Simulation summary

## Ga2Si2O7 in C2/c, carriers: electrons
HSE06 results
HSE06 minimum same-k energy spacing from the lowest conduction band to the next near the conduction band minimum (up to 5 eV): 2.01 eV

## Sr4GeSi3O8(OH)8 in P2, no. 3, carriers: electrons
HSE06 results
HSE06 minimum same-k energy spacing from the lowest conduction band to the next near the conduction band minimum (up to 5 eV): 1.87 eV

## SrSiO2(OH)2 in Cc, no. 9
HSE06 results
HSE06 minimum same-k energy spacing from the lowest conduction band to the next near the conduction band minimum (up to 5 eV): 1.43 eV

## HfTe3O8 in Ia-3, no. 206, carriers: electrons
HSE06 results
HSE06 minimum same-k energy spacing from the lowest conduction band to the next near the conduction band minimum (up to 5 eV): 0.10 eV

## inverse perovskite Ba3SiO, carriers: electrons
HSE06 results
HSE06 minimum same-k energy spacing from the lowest conduction band to the next near the conduction band minimum (up to 5 eV): 0.13 eV